Computed values

Pt2SnO6 [C2/m], at 300 K
functional: r2SCAN+rVV10
median free path (heat carriers): 95 nm
median speed (heat carriers): 3.8 km/s
median lifetime (heat carriers): 24 ps

ZnNi4O5 [Immm], temp. 600 K
functional: r2SCAN+U
median free path (heat carriers): 93 nm
median speed (heat carriers): 3.6 km/s
median lifetime (heat carriers): 16 ps

EuMg2Bi2 [P-3m1], temp. 300 K
functional: r2SCAN+rVV10
median free path (heat carriers): 33 nm
median speed (heat carriers): 1.4 km/s
median lifetime (heat carriers): 26 ps

aeschynite-type YCrWO6, temp. 300 K
functional: r2SCAN+U
median free path (heat carriers): 66 nm
median speed (heat carriers): 3.3 km/s
median lifetime (heat carriers): 18 ps

TlNdMo2O8 [P4/nnc], at 300 K
functional: r2SCAN meta-GGA
median free path (heat carriers): 2.9 nm
median speed (heat carriers): 1.5 km/s
median lifetime (heat carriers): 1.8 ps

HfRuIrGa [F-43m], temp. 600 K
functional: r2SCAN meta-GGA
median free path (heat carriers): 13 nm
median speed (heat carriers): 2.1 km/s
median lifetime (heat carriers): 6.7 ps

GaSiS3 [P-31m], temp. 600 K
functional: r2SCAN+rVV10
median free path (heat carriers): 26 nm
median speed (heat carriers): 3.1 km/s
median lifetime (heat carriers): 5.9 ps

NaScS2 [R-3m], at 600 K
functional: r2SCAN meta-GGA
median free path (heat carriers): 5.8 nm
median speed (heat carriers): 3.0 km/s
median lifetime (heat carriers): 1.9 ps

AgAuGa2O4 [P-6m2], temp. 300 K
functional: r2SCAN meta-GGA
median free path (heat carriers): 49 nm
median speed (heat carriers): 2.9 km/s
median lifetime (heat carriers): 18 ps

Sr3AlSb3 [Cmce], temp. 600 K
functional: r2SCAN+rVV10
median free path (heat carriers): 15 nm
median speed (heat carriers): 1.9 km/s
median lifetime (heat carriers): 7.7 ps

beta-WB, temp. 300 K
functional: r2SCAN meta-GGA
median free path (heat carriers): 82 nm
median speed (heat carriers): 2.9 km/s
median lifetime (heat carriers): 29 ps

RbEuO2 [R-3m], temp. 600 K
functional: r2SCAN meta-GGA
median free path (heat carriers): 7.5 nm
median speed (heat carriers): 2.4 km/s
median lifetime (heat carriers): 3.3 ps